DFT results

At the PET-OMat-S (machine-learned potential) level, Re$_{4}$S$_{4}$Te$_{3}$Se (space group #160) ((0001)-plane biaxial strain: +0.5%) (remark: without LO-TO splitting) shows a top zone-centre optical mode of 437 cm^-1.

According to DFT-PBEsol, ZrMo3Ga2C2 (space group P3m1) (remark: without LO-TO splitting) has a top zone-centre optical mode of 656 cm^-1.

At the hybrid DFT (HSE06) level, Sc$_{3}$Ga$_{2}$Al$_{2}$N$_{7}$ (space group #166) (remark: without LO-TO splitting) shows a top zone-centre optical mode of 776 cm^-1.

At the PET-OMat-S (machine-learned potential) level, V2Nb2CN3 (space group Pmm2) (remark: without LO-TO splitting) shows a top zone-centre optical mode of 630 cm^-1.

According to GFN1-xTB (tight binding), SnSi$_{5}$ (space group #10) (remark: without LO-TO splitting) has a top zone-centre optical mode of 487 cm^-1.

According to SevenNet-l3i5 (machine-learned potential), MgCeCo$_{2}$P$_{2}$ (space group #164) (remark: without LO-TO splitting) has a top zone-centre optical mode of 324 cm^-1.

At the PET-OMat-S (machine-learned potential) level, Ga3Al2AsSb4 (space group Imm2) (remark: without LO-TO splitting) shows a top zone-centre optical mode of 333 cm^-1.

At the AM05 level, LiSr$_{2}$AgO$_{4}$ (space group #123) (+1.5% uniaxial strain parallel to [001]) (remark: without LO-TO splitting) shows a top zone-centre optical mode of 572 cm^-1.

Measurements on ZrS3 (P21/m) find a highest zone-centre phonon of 530 cm⁻¹ (ZrSe3 type, Ag mode, S-S pair stretch, Raman). According to rVV10, ZrS$_{3}$ (zirconium trisulfide) (space group #11) (remark: without LO-TO splitting) has a top zone-centre optical mode of 499 cm^-1.

At the DFT (r2SCAN) level, KAgCl$_{2}$ (potassium dichloroargentate) (space group #115) (remark: doubtful; without LO-TO splitting) shows a top zone-centre optical mode of 225 cm^-1.

According to DFT (LDA), NiCu$_{2}$ (space group #164) (remark: without LO-TO splitting) has a top zone-centre optical mode of 274 cm^-1.

According to DFT (LDA), WC-type MoN (space group P-6m2) (remark: without LO-TO splitting) has a top zone-centre optical mode of 521 cm^-1.